Simulation summary

perovskite BaTiO3 with 1 Si for Ti in 8 formula units, stress-free, space group Cm by r2SCAN+rVV10 (remark: not checked against measurements; functionals give different forms of the perovskite cell) -> calculated band gap 2.82 eV
hexagonal ZnO (layered, basal planes fixed flat) with 8.33% Li cation-site occupancy and a compensating O-site vacancy fraction of 4.17%, σ = 0, single SQS configuration, Zn<sub>44</sub>Li<sub>4</sub>O<sub>46</sub> by HSE06 on r2SCAN+rVV10 geometries (remark: this method missed its lab check) -> calculated band gap (counting any defect levels) 2.33 eV